Simulation summary

Task: estimate the r2SCAN+rVV10//rev-vdW-DF2 result for the dissociation of adsorbed MoO2Cl2 into adsorbed MoOCl2 and O on H-precovered Mo(110) (5.3 H atoms per nm²) (periodic surface cell of 1.12 square nanometres) (remark: the same calculation in rev-vdW-DF2 missed its lab check on clean surfaces' barriers).
Answer: energy of the transition state relative to the gas-phase reactant -5.13 eV and energy of the transition state less that on the clean surface, both relative to the gas 0.08 eV

Task: estimate the RPBE//rev-vdW-DF2 result for the reaction Ru(C6H6)(chd)* → Ru(C6H6)* + chd* on Ru(0001) precovered with 5.0 O per nm² (1.59 nm² cell, chd: 1,3-cyclohexadiene) (remark: the path may rise further; any barrier to entering the layer is left out; only an estimate, as no saddle converged).
Answer: energy of the transition state relative to the gas-phase reactant 1.85 eV